Simulation summary

| crystal | symmetry | system | theory | lowest zone-center optical phonon frequency (negative if imaginary) [cm-1] | mean high-frequency relative permittivity | long-wavelength index of refraction (isotropic average) |
|---|---|---|---|---|---|---|
| NaAgCl2 | No. 123 | +2.4% isotropic strain within the (110) plane | DFT-PBEsol | 45.30 | 3.932 | 1.983 |